At the r2SCAN ΔSCF level, an O atom (neighbours Ga at 1.78 Å (which has 4 O), Ga at 1.79 Å (3 O); 2.83 Å from the defect) at interstitial H (charge -1; as H on metal; nearest metals Ga at 1.6 Å, Ga at 3.3 Å, Zn at 3.5 Å, Zn at 3.5 Å and Ga at 3.6 Å) in InGaZnO$_{4}$ in a low-density amorphous state at 4.75 g/cm³ (remark: not checked against measurements; a learned potential made the glass; usually not the lowest form at this charge; includes a lasting rearrangement of the glass; without the cell's charged background, about 0.2 eV higher per unit of positive charge) shows a core-level O 1s binding-energy shift (relative to its element's mean in the defect-free film) of -1.21 eV.